First-principles data

formula	symmetry	theory	result
KBa₃Ti₂Ta₂O₁₂	P4̄m2, #115	r²SCAN	spin polarisation of the current, negative for the minority spin 0.00 %; lowest plasma frequency of any direction 2.47 eV; highest plasma frequency of any direction 2.47 eV; resistivity times mean free path 31.0 10⁻¹⁶ Ω m²; resistivity times mean free path, along the best axis 31.0 10⁻¹⁶ Ω m²; resistivity times mean free path, along the worst axis 31.0 10⁻¹⁶ Ω m²
TlLaS₂	R3̄m, #166	r2SCAN+rVV10	net magnetic moment 0.00 μB per atom